With r²SCAN+rVV10, we obtain for an F atom (bonded to 2 In of the surface; F-surface In 2.20 to 2.24 Å; one of 2 alike) of reacted NF3 (split into NO (with O from the slab, on O) and 3 × F (on In)) on uncovered (111) face of In<sub>2</sub>O<sub>3</sub> in its bixbyite form (surface coverage 0.56 nm⁻²) (remark: other products may be lower) a height above the adsorbate-free surface's top heavy atom of 0.4 Å.